{"formula": "half-Heusler MnPtSn", "xc": "r²SCAN", "magnetic moment [μ_B/atom]": 1.34, "experiment": "saturation moment per atom 1.17 μB (C1b)"}
{"formula": "K2OsBr6", "sg": "C2/m", "case": "(110) slab, 11.7-Å-thick slab", "xc": "mBEEF", "ionization potential [eV]": 5.74}
{"formula": "CaMg2Cu2", "sg": "C2/m", "case": "(001) surface, 10.0 Å film", "xc": "r²SCAN+D3(BJ)", "specific surface energy [J/m^2]": 1.09}
{"formula": "LaPtGeN", "sg": "P4/nmm", "xc": "r²SCAN", "D(E) averaged from about 0.4 eV below to about 0.4 eV above EF [states/eV per atom]": 0.356}
{"formula": "Co2Ge", "sg": "P4/nmm", "case": "(001) slab, 17.5-Å-thick slab", "xc": "GGA-PBEsol", "E_vac − EF [eV]": 4.60}
{"formula": "Ti4Ru8Sn3Ge", "sg": "Pm-3m", "xc": "GGA-PBEsol", "energy relative to the composition-weighted average of TiRu2Ge and TiRu2Sn in their Fm-3m forms [meV atom⁻¹]": 9.590}
{"formula": "Ga2PBi", "sg": "I-42d", "case": "(110) slab, 4.2-Å-thick slab", "xc": "HISS", "ionization potential [eV]": 5.48}
{"formula": "CsCl-type NiAl", "case": "W_Al, substituted fraction x = 1/16", "xc": "HSE", "ΔE_sub [eV]": 2.96}
{"formula": "Hg4STe3", "sg": "P-4m2", "xc": "PET-OMat-S (machine-learned potential)", "ΔEf [eV per atom]": -0.13}
{"formula": "Ti3Te", "sg": "Pm-3m", "case": "(111) slab, 7.1-Å-thick slab", "xc": "r²SCAN+SOC", "E_vac − EF [eV]": 3.81}
{"formula": "MgCd3Zn2S6", "sg": "P31m", "case": "(10-10) slab, 17.9-Å-thick slab", "xc": "HSE", "calculated minimum direct band gap [eV]": 2.980}
{"formula": "NiAl5", "case": "(110) film, about 8 Å thick, with Cu for the outermost Al", "xc": "LDA", "E_vac − EF [eV]": 4.74}
{"formula": "MoWPd2Pt2", "sg": "Pmm2", "xc": "HSE", "calculated bandgap [eV]": 0.00}
{"formula": "Ta3W4Mo", "sg": "P4/mmm", "case": "Bi substituting for Ta (site 2 of 2), 1 in 12", "xc": "MS1", "D(E) averaged from about 0.4 eV below to about 0.4 eV above EF [states/eV per atom]": 0.569}
{"formula": "Co2Ge3", "sg": "C2/c", "case": "(010) slab, 9.9-Å-thick slab", "xc": "r²SCAN", "calculated bandgap [eV]": 0.00}
{"formula": "Mg2HfGeO6", "sg": "R3", "xc": "HSE", "calculated bandgap [eV]": 5.94}
{"formula": "MgRh2Ni", "sg": "I-4m2", "case": "V_Rh^0 (site 2 of 2), 32-site supercell", "xc": "HSE", "remark": "doubtful: the average over energy may be far from the value at the Fermi level itself, and can even change the other way", "D(E) averaged from about 0.4 eV below to about 0.4 eV above EF [states/eV per atom]": 0.573}
{"formula": "Ag6InAl", "sg": "R-3", "case": "(11-20) slab, 7.6-Å-thick slab", "xc": "GGA-PBEsol", "specific surface energy [J/m^2]": 0.99}
{"formula": "Cr2Fe5", "sg": "I4/mmm", "xc": "r²SCAN", "magnetic moment [μ_B/atom]": 1.66}
{"formula": "Li6UO6", "sg": "R-3m", "case": "(10-11) surface, 15.5 Å film", "xc": "r²SCAN+SOC", "calculated minimum direct band gap [eV]": 2.069}
{"formula": "EuFCl", "sg": "P4/nmm", "xc": "HSE", "calculated bandgap [eV]": 2.67}
{"formula": "PbSnTe2", "sg": "Amm2", "case": "sheet, 1 layer", "xc": "r²SCAN+rVV10", "energy of cleavage [J/m^2]": 0.43}
{"formula": "Mg2AgInS4", "sg": "Cm", "case": "(010) surface, 10.1 Å film", "xc": "HSEsol", "calculated minimum direct band gap [eV]": 2.244}
{"formula": "InGa5N5Sb", "sg": "P3m1", "case": "As_N (site 3 of 5), substituted fraction x = 1/15", "xc": "LDA", "remark": "doubtful: it includes the strain energy of another functional's geometry", "ΔE_sub [eV]": 1.53}
{"formula": "YRu3AlSn", "sg": "P-6m2", "xc": "EV93", "D(E) averaged from about 0.4 eV below to about 0.4 eV above EF [states/eV per atom]": 1.154}
{"formula": "MoPd9Ag2", "sg": "P4/mmm", "case": "neutral O interstitial, 24-atom cell, from the pure elements", "xc": "SCAN", "remark": "doubtful: it includes the strain energy of another functional's geometry", "E_f [eV]": -0.17}
{"formula": "AlB2-type YB2", "sg": "P6/mmm", "case": "(10-11) surface, 20.5 Å film", "xc": "HSE12", "calculated bandgap [eV]": 0.00, "experiment": "bulk YB2 (P6/mmm): band gap 0 eV (metallic, no gap)"}
{"formula": "LaSb2", "sg": "P4/nmm", "case": "(100) slab, 13.6-Å-thick slab", "xc": "N12", "specific surface energy [J/m^2]": 0.39}
{"formula": "Ti2IrGe2", "sg": "P4/mnc", "case": "V_Ir^0, 40-site supercell", "xc": "r²SCAN+SOC", "D(E) averaged from about 0.4 eV below to about 0.4 eV above EF [states/eV per atom]": 0.682}
{"formula": "spinel Mg2VO4", "case": "Sc_V, substituted fraction x = 1/4", "xc": "AM05+U", "D(E) averaged from about 0.4 eV below to about 0.4 eV above EF [states/eV per atom]": 0.233, "spin polarization P close to the Fermi level [%]": 97.60, "M_tot per cell [Bohr magnetons]": 2, "maximum spin magnetic moment on a single atom [Bohr magnetons]": 1.020}
{"formula": "CsK3Te2Cl8I4", "sg": "P-4m2", "xc": "SevenNet-l3i5 (machine-learned potential)", "mean atomic volume [Å3/atom]": 37.0}
{"formula": "TaMo5", "sg": "P-3m1", "xc": "MS0", "calculated bandgap [eV]": 0.00}